crystal, symmetry, case, functional, remark, result
CHOH adsorbed on Si-terminated NbSi2(10-12), -, -, RPBE//rev-vdW-DF2, the same calculation in rev-vdW-DF2 missed its lab check; the surface itself rearranges, "ΔE_f (vs. CH₄(g), H₂O(g), H₂(g)) 2.23 eV"
H transfer from CH₃CH₂OH* to hfac* to form Hhfac* and CH₃CH₂O* on the Cu(111) surface, -, "Hhfac: hexafluoroacetylacetone (enol), hfac: hexafluoroacetylacetonate", rev-vdW-DF2, -, "oxygen-hydrogen distance in the activated complex (bond being broken) 1.36 angstrom; oxygen-hydrogen distance in the activated complex (bond being formed) 1.12 angstrom; imaginary frequency of the transition state (magnitude, rigid slab) 538 1/cm; net atomic Bader charges summed over the adsorbate in the transition state -1.21 e; E_ZPE(TS) − E_ZPE(IS) -0.13 eV"
gas-phase reaction Al(N(CH3)2)3 → Al(CH3NCH2)(N(CH3)2)2 + H, -, -, a collision-limit estimate on ωB97M(2)//PBE0-D3(BJ) with Lindemann falloff, not checked against measurements, "log k upper limit (base 10, k in s⁻¹) at 300 °C and 100 Pa N₂ -16.5"
"O at the Cu/TaN coincidence phase boundary, (111) plane of Cu against the N-terminated (0001) plane of WC-type TaN", -, "0.66 nm² of interface per solute atom, surface cell ratio 4:3, relative rotation 30°, residual TaN strain -0.6% / -0.6%", r2SCAN, "this method missed its lab check; an idealized interface, with no sites tried inside the TaN; the fracture surfaces are metastable; the host has moments that may be an artifact", "Rice-Wang strengthening energy per solute atom (positive = strengthening, negative = embrittling), solute remaining on the TaN surface -3.43 eV; change in work of separation per unit area, solute on the TaN fracture surface -0.83 J m⁻²"
Li₁₃Sn₅, P3̄m1, r2SCAN lattice parameters and atomic positions, PBEsol + Boltzmann transport with a constant mean free path, the same calculation in r2SCAN missed its lab check; so anisotropic that a polycrystal's value can lie far from the mean, initial slope dρ_H/dB of the ordinary Hall resistivity for B ∥ a at 295 K (negative if electron-like) 4.82 ×10⁻¹⁰ m³/C; normal Hall coefficient at 295 K in a weak magnetic field parallel to c (negative for n-type conduction) 2.52 ×10⁻¹⁰ m³/C; orientationally averaged weak-field ordinary Hall coefficient at 295 K 4.05 ×10⁻¹⁰ m³/C
N on O's site in amorphous In-Ga-Zn oxide (In:Ga:Zn = 4:2:3), -, "at an O site originally bonded to Ga at 1.89 Å, Ga at 1.92 Å, In at 2.29 Å, In at 2.30 Å", r2SCAN, "a learned potential made the glass; not checked against measurements, and a related check on crystals missed; the RPA puts such levels lower in energy; one site in one model", (-/+) defect level below the bottom of the conduction band 0.54 eV
gas-phase dissociative electron attachment e⁻ + SiHMe(OEt) → SiMe(OEt)⁻ + H, -, -, r2SCAN-D4//ωB97X-D3(BJ), not checked against measurements, "E_th (thermochemical, 0 K) 2.19 eV"
Ga-Zn-O in the amorphous phase (Ga:Zn at. ratio 5:1), -, "O atom (neighbours Ga at 1.84 Å (which has 4 O), Ga at 1.89 Å (3 O), Ga at 1.91 Å (5 O); 3.19 Å from the defect) at an O vacancy (charge +1; the missing O was bonded to 1 Ga and 2 Zn; nearest metals Ga at 1.9 Å, Zn at 2.3 Å, Zn at 2.5 Å, Ga at 3.3 Å and Ga at 3.5 Å)", LAK on r2SCAN geometries, a learned potential made the glass; this form is never the stable one in HSE06, l = 0 component of the spin population in the atom's PAW augmentation sphere 0.007 electrons; p-orbital spin population in the atom's PAW sphere 0.047 electrons